Calculated properties

HSE gives pyrochlore Lu2V2O7 [Fd-3m] (at 3 GPa) a total magnetic moment per atom of 0.18 μB/atom. As measured, Lu2V2O7 (pyrochlore, Fd-3m) at ambient pressure has a saturation moment per atom of 0.169 μB (4.2 K).

OFR2 predicts that MnPt2Ga [Fm-3m, #225] has a total magnetic moment per atom of 1.04 μB/atom.